Computed values

r2SCAN meta-GGA gives an Co atom inserted into amorphous HfAl2O5 (charge state -1, averaged over the lowest-energy site in each cell) (remark: this method missed its lab check; a learned potential made the glass) a nearest-neighbor distance of Co of 2.10 Å.